DFT results

We ran r²SCAN+rVV10 on a surface Ir atom (bonded to H and 9 Ir, and to Si of the adsorbate; 0.2 Å above the adsorbate-free surface's top heavy atom; one of 3 alike) beside reacted SiH3(NMe2) (split into C2H6NSi (on Ir) and 3 × H (on Ir)) on pristine Ir(111) (coverage 0.98 × 10¹⁴ cm⁻²) (remark: other products may be lower) and found that its interatomic distance between bonded Ir and H atoms is 1.59 Å, its length of the shortest iridium–iridium bond is 2.66 Å, its Ir-Ir bond length (max) is 2.89 Å and its Ir(surface)-Si(adsorbate) bond distance is 2.31 Å.